Within DFT-r2SCAN, the neutral Ca vacancy (VCa) in tetragonal calcium palladium gold silicide Ca₂Pd₃AuSi₄ (space group No. 115) (40-atom supercell) is found to have a mean outward relaxation of the nearest neighbours around the defect of -0.017 Å and a maximum atomic displacement in the host lattice of 0.034 Å.

Au substituting for Fe in Cr3Fe3GeAs2 (space group P31m) (1 in 9) was studied in DFT-PBEsol (remark: doubtful), where its electronic DOS in a window of about ±0.4 eV centered on the Fermi energy equals 1.006 states/eV per atom, its spin polarisation in the vicinity of the Fermi level equals 27.34 %, its total magnetic moment per cell equals 18.77 μ_B and its max. atomic spin moment m_s equals 2.383 μ_B.

Within SOGGA, the (100) surface of SrV3O8 (space group C2/m) (8.6 Å film) is found to have a theoretical energy band gap of 0.19 eV.

Neutral interstitial Ag (Agᵢ) in monoclinic silver indium fluoride Ag₅InF₈ (space group No. 12) (28-atom cell, μ_i = μ_i(pure element)) was studied in DFT-PBEsol (remark: doubtful: the cells may differ in a second way, such as a distortion that only some of them made, so their differences needn't come from the stated change), where its energy of formation equals 0.19 eV.